Calculated properties

At the DFT (PBEsol) level, BFO (R3̄c) (remark: doubtful) shows a reflectance at 589 nm of 29.20 %, a n at 589 nm of 2.772, an extinction coefficient κ (λ = 589 nm) of 1.197, a n at 193 nm of 1.970 and an extinction coefficient κ (λ = 193 nm) of 1.978. Measurements on BiFeO3 (rhombohedral perovskite, R3c) find a refractive index of 2.6 (at 445 nm, 298 K, approximate peak value, sol-gel film on Si, trace Bi2Fe4O9, spectroscopic ellipsometry).

According to DFT (r2SCAN), Ni3AlSi2 (P4/mmm) (at 2.5 GPa) has a reflectance at 589 nm of 54.94 %, a n at 589 nm of 2.896, an extinction coefficient κ (λ = 589 nm) of 3.244, a n at 193 nm of 2.990 and an extinction coefficient κ (λ = 193 nm) of 2.629.

At the DFT (PBEsol) level, Ti₂PdNiSi₄ (Pm) (lattice fixed to that of Hf₂PdNiSi₄) shows a reflectance at 589 nm of 54.03 %, a n at 589 nm of 3.564, an extinction coefficient κ (λ = 589 nm) of 3.191, a n at 193 nm of 1.313 and an extinction coefficient κ (λ = 193 nm) of 2.542.

At the DFT (PBEsol) level, Ca₂ZnSn (Fm3̄m) shows a reflectance at 589 nm of 52.42 %, a n at 589 nm of 2.461, an extinction coefficient κ (λ = 589 nm) of 2.951, a n at 193 nm of 0.609 and an extinction coefficient κ (λ = 193 nm) of 1.569.

At the DFT (PBEsol) level, Hf2Fe2Ir2InGa (P-4m2) (on the lattice of Hf2Fe2Ir2AlGa) shows a reflectance at 589 nm of 51.74 %, a n at 589 nm of 4.245, an extinction coefficient κ (λ = 589 nm) of 2.770, a n at 193 nm of 1.861 and an extinction coefficient κ (λ = 193 nm) of 2.430.

According to DFT (PBEsol), Y₂CoNi₄Si₃ (P4̄m2) (-1% [100] uniaxial strain) has a reflectance at 589 nm of 54.53 %, a n at 589 nm of 2.353, an extinction coefficient κ (λ = 589 nm) of 3.075, a n at 193 nm of 1.894 and an extinction coefficient κ (λ = 193 nm) of 1.914.

At the DFT (PBEsol) level, V₂MoC₂ (Cmc2₁) (lattice fixed to that of V₂CrC₂) shows a reflectance at 589 nm of 51.98 %, a n at 589 nm of 3.156, an extinction coefficient κ (λ = 589 nm) of 3.003, a n at 193 nm of 2.334 and an extinction coefficient κ (λ = 193 nm) of 2.127.

At the DFT (r2SCAN) level, In3Sn (P63/mmc) shows a reflectance at 589 nm of 90.83 %, a n at 589 nm of 1.035, an extinction coefficient κ (λ = 589 nm) of 6.403, a n at 193 nm of 0.159 and an extinction coefficient κ (λ = 193 nm) of 1.878.